DFT results

crystal & space group & case & functional & result \\
\hline
rhombohedral BaTiO3 & R3m & +3% biaxial strain in the (0001) plane, other dimensions held & PBEsol & mean NN distance 2.051 Å; smallest first-neighbour distance of barium 2.785 Å; longest Ba–neighbour distance in the first coordination sphere 2.949 Å \\
Ti4N4SO & Cm & +2.25% shear strain between [001] and [010] & PBEsol & mean NN distance 1.907 Å; smallest first-neighbour distance of titanium 1.814 Å; longest Ti–neighbour distance in the first coordination sphere 1.917 Å \\
ZrHfP2Cl2 & - & isolated sheet & r2SCAN & mean NN distance 2.569 Å; out-of-plane distance between the outermost atoms 3.011 Å; lattice parameter a 3.707 Å; cell parameter along the b axis 6.423 Å; average distance from the Hf site to its 6 nearest neighbors 2.608 Å \\
orthorhombic AuCuSn2 & Pmma, No. 51 & uniaxial strain ∥ [010]: +3%, transverse dimensions constant & PBE & mean NN distance 2.744 Å; smallest first-neighbour distance of gold 2.723 Å; longest Au–neighbour distance in the first coordination sphere 2.979 Å \\
trigonal SnTi2MoS8 & P3m1, No. 156 & constrained to the SnHf2MoS8 lattice & PBE+D3(BJ) & mean NN distance 2.482 Å; average distance from the Ti site to its 6 nearest neighbors 2.452 Å \\
rhombohedral GdAgS2 & R3m, No. 160 & ε_biax = -3.6% in the (0001) plane, all other strains zero & PBE & mean NN distance 2.524 Å; smallest first-neighbour distance of silver 2.464 Å; longest Ag–neighbour distance in the first coordination sphere 2.767 Å \\
monoclinic Mo2SSe2Te & Pm, No. 6 & uniaxial strain ∥ [010]: -3%, transverse dimensions constant & r2SCAN+D3(BJ) & mean NN distance 2.505 Å; smallest first-neighbour distance of sulfur 2.402 Å; longest S–neighbour distance in the first coordination sphere 2.431 Å \\
trigonal Zr2AgCu3 & P3m1, No. 156 & constrained to the Ti2AgCu3 lattice & r2SCAN & mean NN distance 2.607 Å; average distance from the Zr site to its 12 nearest neighbors 2.783 Å \\
MnP-type FeAs & Pnma & +1.5% biaxial strain in the (100) plane, other dimensions held & PBEsol & mean NN distance 2.319 Å; smallest first-neighbour distance of arsenic 2.319 Å; longest As–neighbour distance in the first coordination sphere 2.490 Å \\
GaS & - & sheet & r2SCAN & mean NN distance 2.342 Å; out-of-plane distance between the outermost atoms 4.602 Å; lattice parameter a 3.601 Å; average distance from the S site to its 3 nearest neighbors 2.342 Å \\
tetragonal Pd6AlBi & P4/mmm, No. 123 & uniaxial strain ∥ [001]: -1.5%, transverse dimensions constant & PBEsol & mean NN distance 2.718 Å; smallest first-neighbour distance of bismuth 2.805 Å; longest Bi–neighbour distance in the first coordination sphere 2.865 Å \\
trigonal Ga2NSb & P3m1, No. 156 & constrained to the Ga2NAs lattice & PBE & mean NN distance 2.164 Å; average distance from the Sb site to its 4 nearest neighbors 2.516 Å \\
monoclinic Ge4STe3 & Pm, No. 6 & uniaxial strain ∥ [001]: +2%, transverse dimensions constant & rev-vdW-DF2 & mean NN distance 2.720 Å; smallest first-neighbour distance of sulfur 2.492 Å; longest S–neighbour distance in the first coordination sphere 2.589 Å \\
chalcopyrite copper indium selenide & - & uniaxial strain ∥ [110]: +4.5%, transverse dimensions constant & PBE & mean NN distance 2.526 Å; smallest first-neighbour distance of copper 2.477 Å; longest Cu–neighbour distance in the first coordination sphere 2.507 Å \\
monoclinic SO6I2 & C2/c, No. 15 & +0.75% shear deformation between [010] and [100] & PBE+D3(BJ) & mean NN distance 1.720 Å; smallest first-neighbour distance of iodine 1.996 Å; longest I–neighbour distance in the first coordination sphere 2.017 Å \\
TlAl2CAs & P4mm & +3% biaxial strain in the (001) plane, other dimensions held & PBEsol & mean NN distance 2.306 Å; smallest first-neighbour distance of arsenic 2.526 Å; longest As–neighbour distance in the first coordination sphere 2.526 Å \\